r²SCAN predicts that a neutral copper-on-palladium antisite defect (Cu_Pd) in tetragonal Al2CuPd (P4/mmm, No. 123) (vs. pure elements, 32 atoms/cell) has an energy of formation of 1.48 eV.

HSE gives a neutral silicon monovacancy (V_Si) (site 4 of 5) in orthorhombic ordered Si0.5Sn0.5 (Imm2, No. 44) (supercell of 30 atoms, under tin-rich conditions) (remark: doubtful: it includes the strain energy of another functional's geometry) an energy of formation of 2.42 eV.

GGA-PBEsol predicts that a neutral tin-on-palladium antisite defect (Sn_Pd) (12-fold site) in tetragonal GePd5Sn (P4/mmm, No. 123) (vs. pure elements, 28 atoms/cell) has an energy of formation of 1.51 eV.

rev-vdW-DF2 predicts that a neutral tin monovacancy (V_Sn) in rhombohedral Ag4Se8Sn3 (R-3m, No. 166) (vs. pure elements, 30 atoms/cell) (remark: doubtful: it includes the strain energy of another functional's geometry) has an energy of formation of 1.81 eV.

r²SCAN gives a neutral Ag vacancy in Ag2MnSbSe4 (Pmn21) (32-atom cell, from the pure elements) an energy of formation of 0.41 eV.

GGA-PBEsol gives a neutral platinum monovacancy (V_Pt) (next to 2 Cr, 2 Hf and 8 Pt) in tetragonal CrHfPt6 (P4/mmm, No. 123) (vs. pure elements, 32 atoms/cell) an energy of formation of 2.10 eV.

GGA-PBEsol predicts that a neutral Co vacancy in W6IrCo (Pm-3) (32-atom cell, from the pure elements) has an energy of formation of 3.10 eV.

MACE-MPA-0+D3(BJ) (machine-learned potential) predicts that a neutral sulfur-on-gallium antisite defect (S_Ga) (site 7 of 8) in trigonal ordered GaTe0.125Se0.625S0.25 (P3m1, No. 156) (vs. pure elements, 48 atoms/cell) has an energy of formation of 2.27 eV.

PET-OMat-S (machine-learned potential) gives a neutral Pt-on-Ti antisite (13-fold site) in Ti6PtGe2 (P-62m) (27-atom cell, from the pure elements) an energy of formation of 0.39 eV.

optPBE-vdW gives a neutral hafnium-on-gold antisite defect (Hf_Au) in orthorhombic Au2HfPd (Pmmn, No. 59) (vs. pure elements, 32 atoms/cell) (remark: doubtful: it includes the strain energy of another functional's geometry) an energy of formation of 0.87 eV.

r²SCAN predicts that a neutral gold-on-lanthanum antisite defect (Au_La) (14-fold site) in tetragonal AuLa5Pd2 (I4/mcm, No. 140) (vs. pure elements, 32 atoms/cell) has an energy of formation of -1.06 eV.

GGA-PBEsol gives a neutral tantalum monovacancy (V_Ta) in tetragonal AlGeTa4 (I422, No. 97) (vs. pure elements, 24 atoms/cell) an energy of formation of 2.74 eV.

vdW-DF-C09 gives a neutral Zn vacancy (site 4 of 5) in CdZn7Se2Te6 (Pmm2) (32-atom cell, from the pure elements) (remark: doubtful: it includes the strain energy of another functional's geometry) an energy of formation of 2.15 eV.

GGA-PBEsol predicts that a neutral aluminum monovacancy (V_Al) (site 1 of 4) in orthorhombic Ag2Al4MoNb (Pmm2, No. 25) (vs. pure elements, 32 atoms/cell) has an energy of formation of 2.78 eV.

vdW-DF-C09 gives a neutral sulfur-on-tellurium antisite defect (S_Te) (site 2 of 3) in monoclinic ordered HgS0.2Se0.2Te0.6 (Cm, No. 8) (vs. pure elements, 30 atoms/cell) (remark: doubtful: it includes the strain energy of another functional's geometry) an energy of formation of -0.43 eV.

GGA-PBEsol predicts that a neutral yttrium monovacancy (V_Y) in rhombohedral CSY2 (R-3m, No. 166) (vs. pure elements, 28 atoms/cell) has an energy of formation of 7.21 eV.